First-principles data

Compound	Symmetry	Theory	Result
Zr₃RuLi₂	#123	LDA	computed band gap 0.0 eV
AcLaS₄	#8	PET-OMat-S (machine-learned potential)	cell volume per atom 27 Å3/atom